Computed values

RPBE on rescaled rev-vdW-DF2 geometries run on Nb_Si defect 3.1 Å beneath the Ni-terminated (100) surface of δ-Ni2Si, indexed with b < a < c (remark: the same calculation in rev-vdW-DF2 missed its lab check on pure metals; reference state: metastable, as a structure with a displaced host atom lies lower) finished: segregation energy relative to the equivalent site 3.5 Å below the surface (negative if this site is favored) = -0.05 eV
r²SCAN+rVV10 on rescaled rev-vdW-DF2 geometries run on one Ga atom replacing one Al atom 2.9 Å under the Al-terminated (100) face of NiAl (remark: the same calculation in rev-vdW-DF2 missed its lab check on pure metals) finished: segregation energy relative to the equivalent site 5.7 Å below the surface (negative if this site is favored) = 0.01 eV
r²SCAN+rVV10 on rescaled rev-vdW-DF2 geometries run on N-terminated ε-TaN(10-11) surface with one N atom 2.4 Å below it replaced by Ta, off-site relaxation of Ta (remark: the same calculation in rev-vdW-DF2 missed its lab check on pure metals; metastable, as a structure with a displaced host atom lies over 1 eV lower; reference state: metastable, as a structure with a displaced host atom lies over 1 eV lower) finished: segregation energy relative to the equivalent site 4.8 Å below the surface (negative if this site is favored) = -2.16 eV
r²SCAN+rVV10 on rescaled rev-vdW-DF2 geometries run on substitutional P at the Si site 2.1 Å below the Sc-terminated ScSi(010) surface, lattice parameters c < a < b (remark: the same calculation in rev-vdW-DF2 missed its lab check on pure metals; run without spin, though it may be magnetic; reference state: run without spin, though it may be magnetic) finished: segregation energy relative to the equivalent site 5.4 Å below the surface (negative if this site is favored) = 0.03 eV
r²SCAN (VASP) run on Al3Sc (Pm-3m, No. 221), Ta_Al at the (111) CTB, reflection twin (remark: not checked against measurements) finished: segregation energy at the site closest to the fault plane (negative = bound) = -0.009 eV, ΔE_seg (most favorable site near the fault, negative = segregation favored) = -0.082 eV, change in the fault energy per 1% of sites (of the Al sites, estimated for a dilute random solution) = -4.6 mJ/m²
PBEsol on r²SCAN geometries run on Hf (P63/mmc, No. 194), C_i at the I2 fault lying in the (0001) plane (remark: not checked against measurements) finished: defect–fault interaction energy at the energetically preferred fault site, negative if attractive = -0.106 eV